First-principles data

Ag3AlGe2 in Pmma | DFT-r2SCAN | density 7.27 g/cc | E_compound − E_competing phases 49 meV atom⁻¹ | cohesive energy per atom 3.32 eV atom⁻¹ | density of states at the Fermi energy 0.21 per eV per atom
Pd14Ag4Hg16Cd15S10 in P-4m2 | r2SCAN+rVV10 | density 9.80 g/cc | E_compound − E_competing phases 41 meV atom⁻¹ | cohesive energy per atom 2.72 eV atom⁻¹ | density of states at the Fermi energy 0.20 per eV per atom
CoMn2WO6 in P-1 | r2SCAN+U | density 6.40 g/cc | E_compound − E_competing phases 45 meV atom⁻¹
GeIrF8 in Pc | r2SCAN+rVV10 | density 5.79 g/cc | E_compound − E_competing phases 3 meV atom⁻¹ | cohesive energy per atom 3.96 eV atom⁻¹
chromium tin selenide (Cr2SnSe5) in P-1 | r2SCAN+rVV10 | density 5.73 g/cc | E_compound − E_competing phases 12 meV atom⁻¹ | cohesive energy per atom 3.73 eV atom⁻¹
LaBi3O6 in P1 | r2SCAN+rVV10 | density 8.21 g/cc | E_compound − E_competing phases 47 meV atom⁻¹ | cohesive energy per atom 4.83 eV atom⁻¹
cobalt zirconium sulfide (CoZr3S6) in Cm | DFT-r2SCAN | density 4.24 g/cc | E_compound − E_competing phases 32 meV atom⁻¹ | cohesive energy per atom 5.53 eV atom⁻¹ | density of states at the Fermi energy 0.04 per eV per atom
lanthanum aluminum tungsten nitride (La2AlWN5) in P212121 | DFT-r2SCAN | density 6.74 g/cc | E_compound − E_competing phases 131 meV atom⁻¹ | cohesive energy per atom 6.15 eV atom⁻¹
Fe12BP5 in P-62m | DFT-r2SCAN | density 7.23 g/cc | E_compound − E_competing phases 22 meV atom⁻¹ | cohesive energy per atom 4.68 eV atom⁻¹ | density of states at the Fermi energy 0.36 per eV per atom
CoB4O6F2 in P-3 | r2SCAN+U+rVV10 | density 3.36 g/cc
Si3N4 in Pmn21, no spin | DFT-r2SCAN | density 3.22 g/cc | cohesive energy per atom 5.89 eV atom⁻¹; vs experiment: Si3N4 (α, P31c): cohesive energy = 3993.2 kJ/mol; Si3N4 (β, P63/m): density = 3.1 g/cm³ (ceramic, hot-pressed)
indium gallium germanide (InGa2Ge3) in P-3m1 | DFT-r2SCAN | density 5.80 g/cc | E_compound − E_competing phases 33 meV atom⁻¹ | cohesive energy per atom 3.25 eV atom⁻¹ | density of states at the Fermi energy 0.21 per eV per atom
lanthanum manganese aluminum nitride (LaMn3AlN4) in C2/m | DFT-r2SCAN | density 5.94 g/cc | E_compound − E_competing phases 34 meV atom⁻¹ | cohesive energy per atom 5.04 eV atom⁻¹ | density of states at the Fermi energy 0.18 per eV per atom
bismuth cobalt oxide (Bi2Co2O5) in Pba2 | r2SCAN+U+rVV10 | density 8.51 g/cc | E_compound − E_competing phases 78 meV atom⁻¹
strontium ruthenium oxide (SrRu2O4) in P42/mmc | DFT-r2SCAN | density 5.27 g/cc | E_compound − E_competing phases 182 meV atom⁻¹ | cohesive energy per atom 5.22 eV atom⁻¹
C3Sb4 in P-43m | r2SCAN+rVV10 | density 6.91 g/cc | E_compound − E_competing phases 990 meV atom⁻¹ | cohesive energy per atom 3.91 eV atom⁻¹ | density of states at the Fermi energy 0.07 per eV per atom
calcium antimonide (Ca3Sb) in I4/mmm | DFT-r2SCAN | density 2.85 g/cc | E_compound − E_competing phases 58 meV atom⁻¹ | cohesive energy per atom 2.94 eV atom⁻¹ | density of states at the Fermi energy 0.23 per eV per atom
tin carbide (Sn2C) in P21 | DFT-r2SCAN | density 4.73 g/cc | E_compound − E_competing phases 96 meV atom⁻¹ | cohesive energy per atom 4.62 eV atom⁻¹ | density of states at the Fermi energy 0.04 per eV per atom
NbAuSn2 in P1 | DFT-r2SCAN | density 9.85 g/cc | E_compound − E_competing phases 73 meV atom⁻¹ | cohesive energy per atom 4.17 eV atom⁻¹ | density of states at the Fermi energy 0.43 per eV per atom
ZrAsTe in Immm | r2SCAN+rVV10 | density 6.85 g/cc | E_compound − E_competing phases -13 meV atom⁻¹ | cohesive energy per atom 4.89 eV atom⁻¹ | density of states at the Fermi energy 0.11 per eV per atom
copper palladium oxide (Cu3PdO3) in P4122 | r2SCAN+U+rVV10 | density 6.61 g/cc | E_compound − E_competing phases 61 meV atom⁻¹
Y6O8(O2) in C2/m | DFT-r2SCAN | density 5.35 g/cc | E_compound − E_competing phases 37 meV atom⁻¹ | cohesive energy per atom 6.91 eV atom⁻¹
titanium carbide (Ti4C) in R-3m | DFT-r2SCAN | density 4.52 g/cc | E_compound − E_competing phases 36 meV atom⁻¹ | cohesive energy per atom 5.69 eV atom⁻¹ | density of states at the Fermi energy 0.70 per eV per atom
Sc2ZrO5 in P21/c | DFT-r2SCAN | density 4.02 g/cc | E_compound − E_competing phases 20 meV atom⁻¹ | cohesive energy per atom 7.29 eV atom⁻¹
copper aluminum phosphide (Cu3AlP2) in Pmm2 | r2SCAN+rVV10 | density 5.07 g/cc | E_compound − E_competing phases 25 meV atom⁻¹ | cohesive energy per atom 4.15 eV atom⁻¹ | density of states at the Fermi energy 0.25 per eV per atom
InGeO in P21/m | DFT-r2SCAN | density 5.60 g/cc | E_compound − E_competing phases 18 meV atom⁻¹ | cohesive energy per atom 4.05 eV atom⁻¹
Cs2HgS2 in Cmmm | r2SCAN+rVV10 | density 4.62 g/cc | E_compound − E_competing phases 32 meV atom⁻¹ | cohesive energy per atom 2.71 eV atom⁻¹
In2SiTe5 in P21 | r2SCAN+rVV10 | density 5.41 g/cc | E_compound − E_competing phases 49 meV atom⁻¹ | cohesive energy per atom 3.10 eV atom⁻¹
CuGaO(AsO4) in Pnma | r2SCAN+U | density 5.20 g/cc
AlTiNS2 in P-3m1 | r2SCAN+rVV10 | density 3.32 g/cc | E_compound − E_competing phases 66 meV atom⁻¹ | cohesive energy per atom 5.44 eV atom⁻¹ | density of states at the Fermi energy 0.07 per eV per atom
copper iron rhodium oxide (CuFeRh2O5) in P-6m2 | r2SCAN+U | density 6.63 g/cc
CoBe in Pm-3m | DFT-r2SCAN | density 6.62 g/cc | E_compound − E_competing phases 4 meV atom⁻¹ | cohesive energy per atom 4.44 eV atom⁻¹ | density of states at the Fermi energy 0.85 per eV per atom; vs experiment: density = 6.307 g/cm³ (X-ray density)